When In replacing Zn in Zr-Cu-Zn compound Zr2Cu2Zn in P4/mbm, tetragonal (1 out of 6) is calculated with vdW-DF3-opt2, the DOS within ~0.4 eV of EF is 0.893 states/eV per atom.
When the Sr-Ag-Zn-Al compound Sr2Ag4ZnAl3 in P-4m2, tetragonal is calculated with DFT-r2SCAN, the DOS within ~0.4 eV of EF is 0.506 states/eV per atom.
When the Ag-Al-Ga compound Ag8Al3Ga3 in Pm, monoclinic is calculated with BLYP (remark: doubtful: it includes the strain energy of another functional's geometry), the enthalpy of formation is 0.07 eV/atom.
We ran DFT-HSE06 on a (010)-oriented surface of Al3P2Sb in Imm2, orthorhombic (thickness t = 12.1 Å) and found that its ionization potential is 5.09 eV.
When a (001)-oriented surface of Mg2La2Sb2N in I4/mmm, tetragonal (thickness t = 8.0 Å) is calculated with DFT-r2SCAN, the specific surface energy is 0.44 J/m^2.
When a neutral O vacancy (site 3 of 3) in CaSnAs2O8 in C2/m, monoclinic (supercell of 48 atoms) is calculated with HISS, the calculated width of the largest electronic gap close to EF is 4.590 eV and the calculated E_gap (HOMO-LUMO) is 4.590 eV.
When Ge replacing Sc (site 1 of 2) in Y3ScO6 (yttrium scandium oxide) in R-3, rhombohedral (1 out of 4) is calculated with PET-OMat-S (machine-learned potential), the substitution energy E_sub is 5.68 eV.
When the (110) surface of LuZn2 in Imma (5.5 Å film) is calculated with DFT-PBEsol, the specific surface energy is 1.61 J/m^2.